First-principles data

| crystal | space group | system | theory | remark | result |
|---|---|---|---|---|---|
| trigonal Pt2S3Se | P3m1 | neutral Se-on-S antisite (site 3 of 6), 36-atom cell | DD-r2SCANH | - | computed max. energy gap near E_F 0.637 eV; computed gap between the highest occupied and lowest unoccupied levels 0.637 eV |
| CaIrSn3 | I4mm | neutral H interstitial, 25-atom cell, from the pure elements | r2SCAN+SOC | doubtful: it includes the strain energy of another functional's geometry | E_f -0.04 eV |
| rhombohedral intermetallic Ir2Cu3 | R-3m | - | MACE-MPA-0 (machine-learned potential) | - | volume 13.3 Å³/atom |
| tetragonal intermetallic Mg4In3Ga (110) | P4/mmm | 11.3 Å film | DFT-r2SCAN | - | E_surf 0.69 J/m² |
| K2PdS2 | Cmc21 | - | DFT-PBEsol | - | conduction-band effective mass 0.74 m₀ |
| rhombohedral SiSbTe3 | R-3 | two-dimensional crystal, 2 layers | HSE06+D3 | - | cleaving energy 0.21 J/m² |
| YZnGa5 | P4/mmm | neutral Ga vacancy (11-fold site), 28-atom cell | DFT-PBEsol | - | mean density of states in a window of roughly ±0.4 eV centred on E_F 0.357 states/eV per atom |
| gamma-MnO2 | C2/m | (001) surface, 19.6 Å film | DFT-HSE06 | not the ground state | maximum site-projected spin moment 2.769 μ_B |
| tetragonal zirconium platinum silicide (Zr4PtSi) | P4/mcc | (101) facet, 4.2 Å film | DFT-HSE06 | doubtful: it includes the strain energy of another functional's geometry | E_surf 1.90 J/m² |
| rhombohedral titanium vanadium molybdenum carbide (Ti2VMoC4) | R3m | (11-20) facet, 4.5 Å film | HSE12s | - | mean density of states in a window of roughly ±0.2 eV centred on E_F 0.296 states/eV per atom |
| monoclinic lanthanum niobium oxide (LaNb2O6) | C2/m | - | DFT-HSE06 | doubtful: it includes the strain energy of another functional's geometry | enthalpy of formation -2.99 eV atom⁻¹ |
| tetragonal potassium indium chloride (K4InCl5) | I4/m | - | r2SCAN+D3(BJ) | - | conduction-band effective mass 0.64 m₀ |